First-principles data

Ba-doped monoclinic ZrO₂ (P21/c) with Ba on 9.38% of cation sites and charge-compensating vacancies on 4.69% of O sites, stress-free, one quasi-random Zr29Ba3O61 cell
functional: DFT-PBEsol
remark: not checked against measurements; the polar phase is strongly distorted
energy relative to the polar orthorhombic Pca2_1 phase: 0.6 meV per formula unit

antipolar o-ZrO₂ (Pbca) with 6.25% Sb cation substitution compensated by 1.56% vacancies on the O sublattice, stress-free, one quasi-random Zr30Sb2O63 cell
functional: DFT (LDA)
remark: not checked against measurements
energy relative to the polar orthorhombic Pca2_1 phase: -4.7 meV per formula unit